β-Si3N4(0001) with 6.0 OH and 6.0 NH per nm², carrying the product of O-H* + MoCp2H2 → O-MoH(C5H5)2* + H2, H2 adsorbed, 1.50 nm² supercell; r2SCAN+rVV10 (remark: the slab has a lower form); minimum distance between hydrogen atoms of the molecule and surface hydrogen atoms: 2.43 Å; sum of the Bader net atomic charges over the adsorbed molecule: 0.00 e
methylated amorphous SiO<sub>2</sub> with 2.8 × 10¹⁴ Si-CH<sub>3</sub>/cm² and 1.4 × 10¹⁴ OH/cm² (SiOCH model), bis(N,N'-diisopropylacetamidinato)manganese adsorbed on a full inhibitor layer of (dimethylamino)trimethylsilane (bound by SiMe3(NMe2) + H* → SiC3H9* + C2H7N; 0.7 per nm²), 1.45 nm² supercell; r2SCAN+rVV10 (remark: one patch of a glass that a learned potential made; the slab may have a lower form); minimum distance between hydrogen atoms of the molecule and surface hydrogen atoms: 2.04 Å; Δz of the precursor's Mn from the undisturbed layer's top heavy atom, positive above it: 0.9 Å; sum of the Bader net atomic charges over the adsorbed molecule: 0.02 e
amorphous HfO<sub>2</sub> (6.7 OH per nm²) after chemisorption of Ru(C<sub>6</sub>H<sub>6</sub>)(chd) as O-Ru(C<sub>6</sub>H<sub>6</sub>)(chd·H)* at O-H* sites, with no ligand released, H2 adsorbed, 1.19 nm² supercell; r2SCAN+rVV10 (remark: one patch of a glass that a learned potential made); minimum distance between hydrogen atoms of the molecule and surface hydrogen atoms: 2.34 Å; sum of the Bader net atomic charges over the adsorbed molecule: 0.00 e